- substitutional Ru on the Al site at the Σ3 (112)[1-10] symmetric tilt grain boundary of CsCl-type NiAl, one impurity atom per 0.80 nm²: RPBE (remark: not checked against measurements; a lower, rearranged form isn't counted) energy change on moving the solute from a substitutional site in bulk NiAl to the most stable segregation site -0.48 eV